Computed values

At the DFT-r2SCAN level, chalcopyrite silver aluminium sulfide (space group I-42d, #122) (sheared by +3% between the [110] and [001] axes) shows a ΔE vs. the undeformed cell of 1.451 meV atom⁻¹ and a shear stress τ of 0.740 GPa.
At the rVV10 level, Na₂H₁₆SO₁₂ (space group P-1, #2) ((001) biaxial strain, ε = +0.75%) shows a ΔE vs. the undeformed cell of 0.156 meV atom⁻¹ and a ⟨σ∥⟩ (tension positive) of 0.398 GPa.
At the PET-OMat-S (machine-learned potential) level, Zr₂W₃TiC₆ (space group P4mm, #99) ((100) biaxial strain, ε = +1%) shows a ΔE vs. the undeformed cell of 3.604 meV atom⁻¹ and a ⟨σ∥⟩ (tension positive) of 5.175 GPa.
At the PET-OMat-S (machine-learned potential) level, TiNbCu₄Al₂ (space group P4/mmm, #123) (biaxially strained by +2% in the (001) plane, cell otherwise fixed) shows a ΔE vs. the undeformed cell of 9.546 meV atom⁻¹ and a ⟨σ∥⟩ (tension positive) of 5.247 GPa.
According to MACE-MPA-0+D3(BJ) (machine-learned potential), CsRbPb2Br6 (space group P4/mmm) (+1.2% shear strain between [110] and [001]) has a ΔE vs. the undeformed cell of 0.069 meV atom⁻¹ and a shear stress τ of 0.045 GPa.
At the DFT-PBEsol level, Mo₁₅Sn₂Se₁₉ (space group R-3c, #167) ((0001) biaxial strain, ε = -1%) shows a ΔE vs. the undeformed cell of 0.905 meV atom⁻¹ and a ⟨σ∥⟩ (tension positive) of -0.674 GPa.
According to SG4, In4BAs3Sb2 (space group Cm) (+1% biaxial strain in the (001) plane) has a ΔE vs. the undeformed cell of 1.535 meV atom⁻¹ and a ⟨σ∥⟩ (tension positive) of 0.943 GPa.
According to MACE-MPA-0+D3(BJ) (machine-learned potential), La₄PdO₇ (space group C2/m, #12) (under uniaxial strain of -3% in the [100] direction) has a ΔE vs. the undeformed cell of 6.467 meV atom⁻¹ and a σ_uniaxial (tensile > 0) of -4.466 GPa.